Formula & Space group & System & Method & Result \\
\hline
hexagonal LuNiZn$_4$ & P-6m2, #187 & - & DFT (r2SCAN) & calculated energy gap 0.00 eV \\
tetragonal SrRhFeB$_2$ & I-4m2, #119 & - & DFT (PBEsol) & formation enthalpy -0.34 eV per atom \\
tetragonal Sc$_2$AsN & P4/mmm, #123 & - & DFT (PBEsol) & formation enthalpy -1.20 eV per atom \\
tetragonal TaNi$_6$Tl & P4/mmm, #123 & - & DFT (r2SCAN) & lowest zone-center optical phonon frequency (negative if imaginary) 90.10 cm^-1 \\
tetragonal SrAgCuGe$_2$ & I-4m2, #119 & - & PET-OMAD-S (machine-learned potential) & average volume per atom 19.5 Å3/atom \\
rhombohedral ordered In$_{0.375}$Ga$_{0.625}$P$_{0.25}$As$_{0.75}$ & R3m, #160 & under biaxial strain of +1.6% in the (0001) plane & MACE-MPA-0+D3(BJ) (machine-learned potential) & lowest zone-center optical phonon frequency (negative if imaginary) 25.09 cm^-1 \\
rhombohedral Cd$_3$HgZn$_3$Se$_7$ & R3m, #160 & - & DFT (PBEsol) & formation enthalpy -0.53 eV per atom \\
rhombohedral YZrFeAl$_3$ & R3m, #160 & - & DFT (PBEsol) & B$_0$ 102 GPa \\